gas-phase formation of Re(NH2NH)Cl4 and HCl from ReCl5 and N2H4 by protonolysis by ωB97X-D3(BJ) => first reactant's reacting Re–Cl bond length 2.29 Å, Mayer bond order (MBO) of the reactive Re–Cl bond in the first reactant 1.04, Re Hirshfeld charge (first reactant) 0.46 e, internuclear distance of the reacting H–N bond in the second reactant 1.02 Å, Mayer's bond order for the reacting hydrogen-nitrogen bond in the second-listed reactant 0.99
the reactant complex of the gas-phase insertion ReCl5 + SiF2 → Re(SiClF2)Cl4, triplet by ωB97X-D3(BJ) => scissile Re–Cl bond distance 2.34 Å, Mayer bond order (MBO) of the Re–Cl bond cleaved during the reaction 0.86, r_Re–Si (bond formed during the reaction) 4.15 Å, Re–Si Mayer BO (bond made in the reaction) 0.00, r_Si–Cl (bond formed during the reaction) 2.84 Å, Si–Cl Mayer BO (bond made in the reaction) 0.20
reactant adduct in the vapor-phase protolysis step ReCl5 + HCOOH → Re(HCOO)Cl4 + HCl, multiplicity = 3 by ωB97X-V => scissile Re–Cl bond distance 2.40 Å, Mayer bond order (MBO) of the Re–Cl bond cleaved during the reaction 0.80, scissile H–O bond distance 1.01 Å, Mayer bond order (MBO) of the H–O bond cleaved during the reaction 0.84, r_Re–O (bond formed during the reaction) 2.19 Å, Re–O Mayer BO (bond made in the reaction) 0.37